Computed values

With HSE06 on r2SCAN geometries, we obtain for an O atom (bonded to 3 In; 3.05 Å from the defect) at an O vacancy (charge 0; the missing O was bonded to 3 In and 1 Ga; nearest metals Ga at 1.7 Å, In at 1.9 Å, In at 2.4 Å, In at 2.9 Å and In at 3.5 Å) in amorphous oxide with a metal composition of In:Ga:Zn = 10:1:1 (remark: such values missed their lab check; a learned potential made the glass) a quadrupole coupling C_Q of ¹⁷O of 4.37 MHz.
With RPBE-D3//r2SCAN+rVV10, we obtain for bare m-HfO2(-111) with adsorbed SiH3Cl (coverage 0.76 per nm², intact) (remark: not checked against measurements; partly dissociated, with a bond stretched by over 18%; at best metastable, as a reacted form is lower in r2SCAN+rVV10) an adsorption energy (negative if bound) of -1.04 eV.
Calculations on the gas-phase dissociation ScEt3 → ScEt2 + C2H5 with PBE0-D3(BJ)//ωB97X-D3(BJ) (remark: not checked against measurements) yield a bond dissociation energy at 0 K of 2.76 eV.
Calculations on an O atom (neighbours Ga at 1.85 Å (which has 4 O), Ga at 1.86 Å (4 O), Ga at 1.97 Å (4 O)) in reduced-density amorphous InGaZnO4 (ρ = 4.75 g cm⁻³) (defect-free, quenched sample 8, 1 eV broadening, energy scale calibrated to ZnO's measured peak) with r2SCAN with a full core hole (remark: such values missed their lab check; a learned potential made the glass) yield an onset of the O K-edge absorption (where the cross-section reaches 0.25 Mb) of 532.79 eV, a centroid of the O K-edge absorption (over 528 to 548 eV) of 538.75 eV, a peak energy of the O K-edge absorption (1st of 2 peaks) of 535.1 eV and a peak energy of the O K-edge absorption (2nd of 2 peaks) of 539.9 eV.
Calculations on Ge on Al's site next to Sc on Al's site in wurtzite AlN (space group P63mc) (charge 0, spin 1/2, about C1 symmetry, nucleus: N with 2 Al at 1.84 to 1.86 Å, 1 Ge at 1.89 Å and 1 Sc at 2.08 Å, 1.89 Å from the atom with the most spin) with DD-PBE0 on HSE06 geometries (remark: this charge is never the stable one) yield an isotropic ¹⁴N hyperfine coupling a of 35.7 MHz, an axial ¹⁴N hyperfine coupling b (A∥ = a + 2b) of 5.16 MHz and a net spin on the atom (in its Voronoi cell) of 0.108 electrons.
Calculations on the aqueous cleavage of the Si-O bond of SiF3-OSiH3 (a cluster model of SiO2) by H3PO4 (4 further explicit waters, etchant at 1 mol/L, associative path) with LC-ωPBE-D3(BJ)/SMD//B3LYP-D4 (remark: this method missed its lab check; in ωB97M-V/SMD it lies below a neighboring minimum, so is no barrier from that side) yield a Gibbs energy of the third transition state relative to the separated reactants (H transfer, 25 °C) of 6.9 kJ/mol.
Calculations on the etch step (*N)2Si(OH)2 + HF(g) → (*N)SiF(OH)2 + *NH (HF breaking the Si-N back bond; once the site has reacted with 1 H2O; the site also has a dative bond to *NH2) on (0001) surface of β-Si3N4 terminated by NH2 (6.0 nm⁻²) and NH (6.0 nm⁻²) (1.50 nm² cell) with RPBE//r2SCAN+rVV10 (remark: r2SCAN+rVV10 missed its lab check on barriers; a higher saddle may lie on the way; a lower path may exist; includes the relief of any strain from the step before; other bonds change too) yield a reverse barrier of 2.95 eV.
With HSE06 at r2SCAN's lattice, we obtain for a defect pair of C substituting for Si and the Cu interstitial in alpha-quartz silica (charge 0, C1 symmetry, local vibrational mode: the 2nd highest of 3, mainly a stretch of O-C) (remark: its lab check passed, but had no case like this) a harmonic wavenumber of 1457 cm-1.
Calculations on a surface Ti atom (bonded to 5 N, and to Zn of the adsorbate; 0.1 Å below the adsorbate-free surface's top heavy atom) beside the adsorbed product of the step ZnEt* → Zn* + Et* (earlier: ZnEt2 dissociates at its bond to Et) on bare TiN(100) (coverage 0.86 per nm²) with r2SCAN ΔSCF on r2SCAN+rVV10 geometries (remark: its lab check passed, but had no case like this; the product may have lower forms) yield a core-level Ti 2p3/2 binding-energy shift (relative to the substrate's own line) of 0.05 eV, an initial-state part of the Ti 2p3/2 shift (relative to the substrate's own line) of 0.08 eV and a final-state (screening) part of the Ti 2p3/2 shift (relative to the substrate's own line) of -0.03 eV.
With PBEsol on HSE06 geometries, we obtain for a defect pair of Ge substituting for Al and N substituting for O in corundum (alumina) (charge +1, spin 1/2, about C1 symmetry, nucleus: N with 1 Ge at 1.85 Å and 3 Al at 1.92 to 2.10 Å, part of the defect and with the most spin) an isotropic ¹⁴N hyperfine coupling a of 17.6 MHz, an axial ¹⁴N hyperfine coupling b (A∥ = a + 2b) of 34.1 MHz, a quadrupole coupling eQVzz/h of ¹⁴N of 4.59 MHz and a net spin on the atom (in its Voronoi cell) of 0.719 electrons.
With HSE06 (relaxed in HSE06), we obtain for one H atom captured in an O vacancy in a-InGaSnO_x (In:Ga:Sn = 4:1:1) (mean over sites, Fermi level at the conduction band minimum, against ½O2 and ½H2) (remark: a learned potential made the glass; not checked against measurements; some of its traps are shallow in r2SCAN, and may ionise in a larger cell; at some sites another trap is over 1 eV lower) a formation energy (charge -1) of 4.52 eV.
With PBEsol on rescaled r2SCAN geometries, we obtain for an unsupported nanowire of diameter 1.07 nm with its axis along [110], made of zirconium nitride (space group Fm-3m) (24 atoms per repeat, as Zr12N12) (remark: another spin state competes) a largest atomic magnetic moment of 0.30 μB, a lowest atomic magnetic moment (negative if opposed to the largest) of -0.29 μB and a net sum of the atomic magnetic moments (per 24-atom cell) of 0.02 μB.
With r2SCAN, we obtain for the Ni-F pair (Ni on Cu's site and F on Cu's site) in Cu (space group Fm-3m) (108-site supercell, 2.07 Å apart, on lattice sites 2.53 Å apart, sharing 4 host neighbours) a change in the relaxation volume on pairing of 0.5 Å³, a largest displacement of a host atom of 0.06 Å, a Bader charge of Ni of 0.10 e, a shortest Ni-Cu distance of 2.47 Å, a displacement of Ni off the lattice site of 0.03 Å and a Bader charge of F of -0.74 e.
With harmonic transition-state theory on rev-vdW-DF2, we obtain for *CH3OH → *CH2OH + *H on CH2CHCH2*-precovered Rh(211), 2.8 CH2CHCH2* nm⁻² (1.07 nm² cell) (remark: this method missed its lab check on clean surfaces' barriers) a log10 of the forward rate constant in s⁻¹ (200 °C) of 6.2, a log10 of the forward rate constant in s⁻¹ (300 °C) of 7.3, a log10 of the forward rate constant in s⁻¹ (400 °C) of 8.1 and a log10 of the backward rate constant in s⁻¹ (300 °C, per site at unit coverages) of 6.7.
With r2SCAN, we obtain for a Zn atom (bonded to 4 O; 3.72 Å from the defect) at interstitial H (charge -1; as H on metal; nearest metals Zn at 1.6 Å, Zn at 1.6 Å, Ga at 3.0 Å, Zn at 3.5 Å and Zn at 3.6 Å) in amorphous Ga-Zn oxide (Ga:Zn = 1:2) (remark: not checked against measurements; a learned potential made the glass; usually not the lowest form at this charge; includes a lasting rearrangement of the glass; without the cell's charged background, about 0.2 eV higher per unit of positive charge; with the core hole its sign may differ) an initial-state Zn 1s binding-energy shift (relative to its element's mean in the defect-free film) of -0.16 eV and an initial-state Zn 1s binding-energy shift (relative to the same atom without the defect) of 0.26 eV.
Calculations on RuCl2(CO)3 adsorbed on Ru(0001) precovered with 3.9 C2H5 per nm² (1.02 nm² cell) with rev-vdW-DF2 yield a shortest bond from adsorbate Ru to surface Ru of 2.64 Å, a shortest bond from adsorbate C to surface Ru of 2.02 Å, a shortest bond from adsorbate Cl to surface Ru of 2.45 Å, a longest Ru-C bond length within the adsorbate of 2.09 Å, a longest C-O bond length within the adsorbate of 1.20 Å and a longest Ru-Cl bond length within the adsorbate of 2.70 Å.